* MgCd6ZnS8 in P-42m, at 4 GPa: PET-OMat-S (machine-learned potential) volume 23.4 Å³ per atom
* Na2Sn3GeTe6 in C2/m: DFT-PBEsol formation energy -0.37 eV per atom
* V2OH2F2 in C2/c: optB88-vdW largest spin moment on one atom 1.876 μB
* MnIr3 in Cmcm: DFT-PBEsol volume 13.3 Å³ per atom